With PBEsol, we obtain for Co2Ni2AsP3 in Pmm2 (remark: doubtful: the cell and its end members may not have kept one structure) a formation energy referenced to the Pmma phases of CoNiAs₂ and CoNiP₂ of 10.66 meV atom⁻¹.